First-principles data

Task: estimate the hybrid DFT (HSE06) result for Y(Hf) in hafnia (space group Pca2_1) (minimum-energy configuration at every charge state) (remark: not checked against measurements).
Answer: lowest principal value of the elastic dipole (positive if it expands the crystal) (charge -1, Fermi level at the valence band top) 6.9 eV, middle principal value of the elastic dipole (positive if it expands the crystal) (charge -1, Fermi level at the valence band top) 10.0 eV and highest principal value of the elastic dipole (positive if it expands the crystal) (charge -1, Fermi level at the valence band top) 13.4 eV

Task: estimate the DFT (r2SCAN) result for the H(i)-V(La) associate in hexagonal lanthana (minimum-energy configuration at every charge state) (remark: not checked against measurements).
Answer: lowest principal value of the elastic dipole (positive if it expands the crystal) (charge -2, Fermi level at the valence band top) 2.0 eV, middle principal value of the elastic dipole (positive if it expands the crystal) (charge -2, Fermi level at the valence band top) 6.3 eV and highest principal value of the elastic dipole (positive if it expands the crystal) (charge -2, Fermi level at the valence band top) 7.2 eV

Q: What does hybrid DFT (HSE06) give for the H(i)-F(N) associate in gallium nitride (minimum-energy configuration at every charge state) (remark: not checked against measurements)?
A: The lowest principal value of the elastic dipole (positive if it expands the crystal) (charge +1, Fermi level at the valence band top) is 7.3 eV, the middle principal value of the elastic dipole (positive if it expands the crystal) (charge +1, Fermi level at the valence band top) is 10.2 eV and the highest principal value of the elastic dipole (positive if it expands the crystal) (charge +1, Fermi level at the valence band top) is 17.0 eV.

Q: What does DFT (r2SCAN) give for the V(O)-N(O) associate in beta-gallium(III) oxide (minimum-energy configuration at every charge state) (remark: not checked against measurements)?
A: The lowest principal value of the elastic dipole (positive if it expands the crystal) (charge +1, Fermi level at the valence band top) is 5.7 eV, the middle principal value of the elastic dipole (positive if it expands the crystal) (charge +1, Fermi level at the valence band top) is 6.6 eV and the highest principal value of the elastic dipole (positive if it expands the crystal) (charge +1, Fermi level at the valence band top) is 12.1 eV.

Q: What does DD-r²SCAN give for Ca(Al) in sapphire (aluminum oxide) (minimum-energy configuration at every charge state) (remark: not checked against measurements)?
A: The lowest principal value of the elastic dipole (positive if it expands the crystal) (charge -1, Fermi level at the valence band top) is 10.6 eV, the middle principal value of the elastic dipole (positive if it expands the crystal) (charge -1, Fermi level at the valence band top) is 27.8 eV and the highest principal value of the elastic dipole (positive if it expands the crystal) (charge -1, Fermi level at the valence band top) is 27.8 eV.

Q: What does DFT (r2SCAN) give for N(i) in ordered Hf0.5Zr0.5O2 (space group Pc) (chemically ordered alloy, most stable configuration on the diffusion path) (remark: a rival form or path lies close; not checked against measurements)?
A: The lowest principal value of the elastic dipole (positive if it expands the crystal) (charge +3, Fermi level at the valence band top) is 6.5 eV, the middle principal value of the elastic dipole (positive if it expands the crystal) (charge +3, Fermi level at the valence band top) is 15.6 eV and the highest principal value of the elastic dipole (positive if it expands the crystal) (charge +3, Fermi level at the valence band top) is 17.6 eV.

Task: estimate the hybrid DFT (HSE06) result for N(i) in 3C-silicon carbide (minimum-energy configuration at every charge state) (remark: not checked against measurements).
Answer: lowest principal value of the elastic dipole (positive if it expands the crystal) (charge 0) 8.9 eV, middle principal value of the elastic dipole (positive if it expands the crystal) (charge 0) 12.3 eV and highest principal value of the elastic dipole (positive if it expands the crystal) (charge 0) 28.1 eV

Q: What does RPBE give for Co(Al) in θ-copper dialuminide (remark: not checked against measurements)?
A: The lowest principal value of the elastic dipole (positive if it expands the crystal) is -7.6 eV, the middle principal value of the elastic dipole (positive if it expands the crystal) is -3.5 eV and the highest principal value of the elastic dipole (positive if it expands the crystal) is -2.1 eV.